Sr2BaBN3 (P4/mmm) was studied in rSCAN, where its volume equals 19 Å³ per atom. orthorhombic titanium nickel nitride (Ti₃NiN) (Cmcm, orthorhombic) was studied in r2SCAN, where its density equals 5.669 g/cm³, its mean distance to the nearest neighbour equals 2.168 Å, its lattice constant a equals 3.023 Å, its lattice constant b equals 10.34 Å, its lattice constant c equals 8.104 Å and its mean distance from the Ti site to its 2 nearest neighbours equals 2.089 Å. wurtzite SiGe (P63mc) was studied in LDA, where its calculated smallest direct gap equals 0.425 eV. Measurements on unstrained AlN (wurtzite, P63mc) find a refractive index of 2.2 (300 K). tetragonal aluminum nitride (P4₂/mnm, tetragonal) (+1.5% uniaxial strain along [110]) was studied in HSE06+BSE, where its refractive index at 589 nm with excitons equals 2.181. Within SevenNet-0 (machine-learned potential), cubic iron palladium rhodium germanide (FePdRhGe) (F4̄3m, cubic) (remark: doubtful: the cell is unstable against strain in DFT) is found to have an elastic constant C11 of 151.8 GPa, an elastic constant C12 of 170.8 GPa and an elastic constant C44 of -37.83 GPa. Within vdW-DF2, AlB2-type CrB2 (P6/mmm) (+2.25% biaxial strain in the (11-20) plane) is found to have a net moment of 0.6 μB per atom. Within r2SCAN+D3(BJ), Cs2SnTeO6 (R3) is found to have a mean electron mass of 0.46 electron masses. Within HSE06, monoclinic sodium tin hydride (NaSnH) (P2₁/m, monoclinic) is found to have a volume of 22 Å³ per atom. Within r2SCAN, monoclinic strontium bismuth selenide (SrBiSe₃) (C2/m, monoclinic) is found to have a lowest optical phonon at the zone centre (negative if imaginary) of 39.60 cm⁻¹. tetragonal barium strontium calcium oxide (BaSr₂CaO₄) (P4/mmm, tetragonal) was studied in PBEsol, where its volume equals 17 Å³ per atom. orthorhombic VMo₅ intermetallic (Cmmm, orthorhombic) was studied in PET-OMAD-S (machine-learned potential), where its volume equals 15 Å³ per atom. Ti3ZnC (Pm-3m) was studied in rSCAN, where its calculated band gap equals 0.0 eV.